Computed values

Task: estimate the DFT-r2SCAN result for LiMn3N (Pm-3m).
Answer: heat of formation -0.27 eV/atom

Q: What does r²SCAN+rVV10 give for MgCN2 (I-42d)?
A: The heat of formation is -0.68 eV/atom.
In the lab, MgCN2 (R-3m) shows a formation enthalpy of -252.3 kJ/mol.